Calculated properties

ferroelectric orthorhombic HfO2, (Ta(Hf)–Y(Hf)) defect complex, lowest-energy configuration for each charge state / hybrid DFT (HSE06) (remark: the supercell may bias an open shell's anisotropy; not checked against measurements) / Fermi level above EV at which the stable charge state changes between +1 and 0, for a hydrostatic volume change of -1.5% 0.444 eV / Fermi level above EV at which the stable charge state changes between +1 and 0, for a hydrostatic volume change of +1.5% 0.467 eV / defect level E(+1/0) − Ev, (001) biaxial strain of -2% 0.449 eV / defect level E(+1/0) − Ev, (001) biaxial strain of +2% 0.448 eV / (+1/0) charge transition level above the VBM at -1% strain under uniaxial stress along [100] 0.477 eV / (+1/0) charge transition level above the VBM at +1% strain under uniaxial stress along [100] 0.438 eV